Computed values

FeAsO3(SO4) (P-3) was studied in r2SCAN+U+rVV10, where its shear modulus of elasticity equals 43 GPa and its E-modulus equals 106 GPa.
Within r²SCAN, a neutral missing S atom (VS) in Na$_{2}$Ra$_{3}$HgAs$_{2}$S$_{2}$ (P-3m1, trigonal) is found to have a total magnetic moment difference (cell with one vacancy minus perfect cell) of 0.00 Bohr magnetons.
MgGa$_{2}$GeP$_{4}$ (Pmn2$_{1}$, orthorhombic) was studied in HSE, where its theoretical direct gap E$_{g}$^dir equals 2.18 eV and its bandgap calculated with spin–orbit coupling (SOC) equals 2.05 eV.
Within G0W0 with spin-orbit coupling, Hg$_{2}$Al$_{4}$SnSiAs$_{8}$ (C2, monoclinic) is found to have a theoretical band-gap energy of 1.5 eV.
Within r²SCAN, Pr$_{2}$O$_{2}$Te (I4/mmm, tetragonal) is found to have a bulk modulus K of 76 GPa.
Within r²SCAN, Ta$_{2}$Ir$_{2}$GaAs (I-42d, tetragonal) is found to have an enthalpy of formation of -0.7 eV per atom.
Within r²SCAN, LuWN$_{3}$ (C2/c, monoclinic) (spin-restricted) is found to have a ρ$_{calc}$ of 9.44 g/cm³ and an E$_{coh}$ per atom of 6.48 eV per atom.
Within r²SCAN, the (103) surface of SrPd4Al (P4/mmm) is found to have an electron work function of 3.6 eV.
Within r²SCAN, BePdCl$_{6}$ (P1, triclinic) is found to have a shear modulus of elasticity of 5 GPa and an E-modulus of 11 GPa.
Within r²SCAN, MnPtGe (P-62m, hexagonal) is found to have a shear modulus of elasticity of 43 GPa and an E-modulus of 118 GPa.
Within r²SCAN, Cu$_{3}$MgCdIn$_{3}$Si$_{4}$S$_{16}$ (Pc, monoclinic) is found to have a net spin moment of 0.0 μB/atom.
a Li$_{9}$NiCo$_{5}$Si$_{5}$O$_{20}$(010) slab (Pc, monoclinic) (on: cation) was studied in r2SCAN+U, where its adsorption energy of CO at a cation site equals -1.52 eV, its adsorption energy of H$_{2}$O at a cation site equals -0.80 eV and its adsorption energy difference (CO minus H$_{2}$O) at a metal or metalloid cation site equals -0.72 eV.